Calculated properties

We ran DD-r²SCAN on a carbon interstitial defect (C_i) in α-quartz SiO2 (most stable geometry for each charge state) (remark: the supercell may bias an open shell's anisotropy; not checked against measurements) and found that its change in formation energy per unit tensile biaxial strain in the (001) plane for charge state -1 with the Fermi level at the valence band maximum is -53 meV/%, its strain sensitivity of the defect formation energy under [100] uniaxial tensile stress, signed minimum over orientations (q = -1, Fermi level at VBM) is -58 meV/% and its maximum strain derivative of the defect formation energy over orientations, uniaxial tension along [100], charge state -1, Fermi level at the VBM is 14 meV/%.